the reaction HI* → H* + I* on Rh(111) precovered with 1.9 (EtCp) per nm², 1.57 nm² cell | harmonic transition-state theory on rev-vdW-DF2 (remark: this method missed its lab check on clean surfaces' barriers; the saddle is mainly another motion than the bond's breaking) | log10 of the rate constant of the forward reaction in s⁻¹ at 200 °C 12.0 | log10 of the rate constant of the forward reaction in s⁻¹ at 300 °C 12.1 | log10 of the rate constant of the forward reaction in s⁻¹ at 400 °C 12.2 | base-10 logarithm of the per-site reverse rate constant in s⁻¹ at 300 °C and unit coverages -5.3
surface reaction IrCl(CO)3_ads → IrCl(CO)2_ads + CO_ads on Ir(111) with an Al precoverage of 11.6 × 10¹⁴ atoms/cm², supercell area of 1.03 nm² | harmonic transition-state theory on RPBE//rev-vdW-DF2 (remark: the surface itself rearranges; an adsorbed state may be short-lived; it may split as it lands; the search may have missed a lower arrangement of the layer; the path may rise further; only an estimate, as no saddle converged; may be too fast, as any rise to the separated fragments isn't counted; further bonds break past the saddle) | log10 of the rate constant of the forward reaction in s⁻¹ at 200 °C -4.5 | log10 of the rate constant of the forward reaction in s⁻¹ at 300 °C -1.6 | log10 of the rate constant of the forward reaction in s⁻¹ at 400 °C 0.5
reaction MoCp(CO)(NO)* → MoCp(NO)* + CO* on Mo(321) | harmonic transition-state theory on r2SCAN+rVV10//rev-vdW-DF2 (remark: the same calculation in rev-vdW-DF2 missed its lab check on barriers) | log10 of the rate constant of the forward reaction in s⁻¹ at 200 °C 5.8 | log10 of the rate constant of the forward reaction in s⁻¹ at 300 °C 7.1 | base-10 logarithm of the per-site reverse rate constant in s⁻¹ at 300 °C and unit coverages 6.7
the reaction SiH4* + I* → SiH3* + HI* on Si-terminated NbSi2(10-12) precovered with 5.2 I per nm², 1.53 nm² cell | harmonic transition-state theory on optB88-vdW//rev-vdW-DF2 (remark: the same calculation in rev-vdW-DF2 missed its lab check on clean surfaces' barriers; the layer rearranges into a higher form than its reference, and a lower one may exist; the barrier may be too high, as the path starts above the reactants' lowest state) | base-10 logarithm of the per-site forward rate constant in s⁻¹ at 200 °C and unit coverages -11.2 | base-10 logarithm of the per-site forward rate constant in s⁻¹ at 300 °C and unit coverages -7.0 | base-10 logarithm of the per-site forward rate constant in s⁻¹ at 400 °C and unit coverages -4.0
CH3CH(CH2)NC(CH3)NC(CH3)CH3* → CH3C(CH3)NC(CH3)NCH(CH2)CH2* + H* on the Al-terminated NiAl(100) surface | harmonic transition-state theory on r2SCAN+rVV10//rev-vdW-DF2 (remark: the same calculation in rev-vdW-DF2 missed its lab check on barriers) | log10 of the rate constant of the forward reaction in s⁻¹ at 200 °C 1.8 | log10 of the rate constant of the forward reaction in s⁻¹ at 300 °C 3.7 | log10 of the rate constant of the forward reaction in s⁻¹ at 400 °C 5.0 | base-10 logarithm of the per-site reverse rate constant in s⁻¹ at 300 °C and unit coverages -2.6
the reaction SiH3Cl* → SiH3* + Cl* on Ni/Si-terminated NiSi(111) precovered with 8.6 CO per nm², 1.16 nm² cell | harmonic transition-state theory on r2SCAN+rVV10//rev-vdW-DF2 (remark: the same calculation in rev-vdW-DF2 missed its lab check on clean surfaces' barriers; the surface itself rearranges; the barrier may be too high, as the path starts above the reactants' lowest state; the layer rearranges into a higher form than its reference, and a lower one may exist) | log10 of the rate constant of the forward reaction in s⁻¹ at 200 °C -12.9 | log10 of the rate constant of the forward reaction in s⁻¹ at 300 °C -8.6 | log10 of the rate constant of the forward reaction in s⁻¹ at 400 °C -5.6
SiCl4(ad) → SiCl3(ad) + Cl(ad) on RuSi(110) (CsCl prototype, Ru/Si-terminated) with CO precoverage 6.2 nm⁻², supercell area of 0.97 nm² | harmonic transition-state theory on RPBE//rev-vdW-DF2 (remark: may be too fast, as any rise to the separated fragments isn't counted; DFT didn't follow the whole path; the reactant is unbound in this method, so this means little) | log10 of the rate constant of the forward reaction in s⁻¹ at 200 °C -8.6 | log10 of the rate constant of the forward reaction in s⁻¹ at 300 °C -5.1 | log10 of the rate constant of the forward reaction in s⁻¹ at 400 °C -2.5
reaction SiH3N(CH3)2* → N(CH3)2* + SiH3* on Si-terminated PtSi(011) (axes b < a < c) precovered with 5.1 F per nm², supercell area of 1.58 nm² | harmonic transition-state theory on RPBE//rev-vdW-DF2 (remark: the surface itself rearranges; the layer rearranges into a higher form than its reference, and a lower one may exist; may be too fast, as any rise to the separated fragments isn't counted) | log10 of the rate constant of the forward reaction in s⁻¹ at 200 °C -4.8 | log10 of the rate constant of the forward reaction in s⁻¹ at 300 °C -1.9 | log10 of the rate constant of the forward reaction in s⁻¹ at 400 °C 0.1